indium(III) nitride, Co interstitial by DFT-HSE06 (remark: this charge state isn't settled) -> Co–N nearest-neighbour bond length for charge +2 1.88 Å
YAl3N4 in Cm, Ru on Al's site, an ordered alloy, on the 2a site with 4 N neighbours at a mean 1.95 Å, with the pure elements as reservoirs by DFT-HSE06 (remark: a hybrid suits this metal reservoir poorly; not checked against measurements) -> E_form (EF at midgap) 4.89 eV, defect charge state q (EF at midgap) 1 e, E_form at the VBM (q = +3) 1.78 eV, E_form at the VBM (q = +2) 2.15 eV, E_form at the VBM (q = +1) 3.02 eV, E_form at the VBM (q = 0) 4.94 eV
perovskite SrHfO3 with 1 Sc for Hf and 1 Nb for Hf in 8 formula units, lowest arrangement found, stress-free, space group P-1, pseudocubic axes a ≤ b ≤ c by DFT (LDA) (remark: not checked against measurements) -> length of lattice vector a 4.018 Å, unit-cell dimension b 4.024 Å, unit-cell edge length c 4.026 Å, volume per formula unit 65.10 Å^3, mean interoctahedral B–X–B bond angle 156.3 °, greatest deviation of any interaxial angle from 90° 0.4 °
Rh(C2H4)F5 adsorbed on RhAl(110) exposing both Al and Rh atoms by r2SCAN+rVV10//rev-vdW-DF2 (remark: the same calculation in rev-vdW-DF2 missed its lab check; some starts fell apart, so it may be short-lived) -> formation energy relative to Rh(s), CH4(g), HF(g) and H2(g) 1.44 eV
amorphous form of InGaZnO4, O atom (bonded to 2 In, 1 Ga and 1 Zn; 3.16 Å from the defect) (the higher in shift of 2 such) at an O vacancy holding one H (charge -1; as H on metal; the missing O was bonded to 1 Ga and 3 Zn; nearest metals Zn at 1.8 Å, Zn at 1.9 Å, Zn at 2.0 Å, Ga at 3.0 Å and In at 3.3 Å) by DFT-r2SCAN (remark: not checked against measurements; a learned potential made the glass; it may ionize in a larger cell; metals trap two of the electrons, and in HSE06 such forms are almost never as stable as charge +1; without the cell's charged background, about 0.2 eV higher per unit of positive charge; with the core hole its sign may differ) -> O 1s XPS binding energy shift (initial-state approximation) referenced to the mean of all O sites in the defect-free film 0.03 eV, ΔEB(O 1s, initial state) with respect to the same site in the defect-free cell -0.09 eV
pair of neutral P and Zn atoms in vacuum, lowest electronic state found, head-on collision, by centre-of-mass energy by scalar-relativistic CCSD(T) (remark: not checked against measurements) -> minimum interatomic separation R_min in a collision at 1000 eV 0.4774 Å, minimum interatomic separation R_min in a collision at 3000 eV 0.319 Å
silicon, complex of a C substitutional and a S substitutional, charge +1, spin 1/2, about C3v symmetry, nucleus: Si with 4 Si at 2.35 to 2.36 Å, 5.53 Å from the atom with the most spin, mean of 3 alike by DFT-HSE06 (remark: sensitive to the k-mesh) -> integrated spin magnetization in the atom's Voronoi volume 0.014 electrons, l = 0 projected spin population in the atom's PAW sphere 0.001 electrons, p contribution to the site's PAW-sphere spin magnetisation 0.005 electrons
β-Si3N4(0001) with NH2 and NH coverages of 6.0 and 6.0 nm⁻², band of the N-H stretch of weakly hydrogen-bonded NH bonded to two Si (mixed with the N-H stretch of hydrogen-bonded NH bonded to two Si; one mode per cell) at the reacting site after the step Mo(CO)6 → Mo(CO)5* + CO, 1.5 nm² cell by r2SCAN+rVV10 (remark: such values missed their lab check in r2SCAN+rVV10; the product may have lower forms) -> harmonic frequency ω 3467 cm-1, harmonic wavenumber ν̃ of the deuterated analogue (D instead of H) 2532 cm-1